First-principles data

r2SCAN+rVV10 gives the etch step HCl(g) → Cl (on 2 Sr) + H (on 1 OH) (HCl splitting its H-Cl bond, starting over Sr and O) on hydroxylated tetragonal SrTiO3(001), SrO-ended, with 3.3 OH that bridge two Sr and 3.3 lattice OH per nm² (1.21 nm² cell) (remark: not checked against measurements; the surface is metastable, as it has a lower form) a reaction energy relative to the separated reactants of -1.73 eV and a reaction energy ΔE for the same dissociation step (most stable product found relative to the isolated reactants, possibly bonded differently than in the equation) of -2.18 eV.

PBEsol ΔSCF on r2SCAN+rVV10 geometries predicts that a surface W atom (bonded to 10 W, and to Cl of the adsorbate; level with the adsorbate-free surface's top heavy atom; one of 7 alike) beside reacted SiCl4 (split into ClSi (on W) and 3 × Cl (on W)) on bare W(110) (coverage 0.88 per nm²) (remark: its lab check passed, but had no case like this; other products may be lower) has a W 4f7/2 BE (vs. E$_F$, one-point calibration to experiment) of 31.26 eV and a ΔBE(W 4f7/2) vs. the substrate peak of -0.13 eV.

r2SCAN predicts that an O atom (bonded to 2 In and 1 Ga; 2.83 Å from the defect) at an O vacancy holding two H (charge +2; as one H on metal and a hydroxyl; the missing O was bonded to 1 In and 2 Ga; nearest metals In at 1.8 Å, Ga at 1.8 Å, Ga at 2.7 Å, Ga at 2.9 Å and Ga at 3.5 Å) in amorphous oxide of In and Ga in the atomic ratio 3:1 (remark: such values missed their lab check; a learned potential made the glass) has a ¹⁷O C_Q of 5.40 MHz and an asymmetry parameter of the nuclear quadrupole interaction of 0.70.

HSE06 predicts that a Bi atom occupying a Zr lattice site (Bi$_\text{Zr}$) in zircon (ZrSiO$_4$) (remark: a charge may not be stable; this method missed its lab check on levels) has an emission linewidth at 300 K for electron capture by the 0 charge state of 0.70 eV.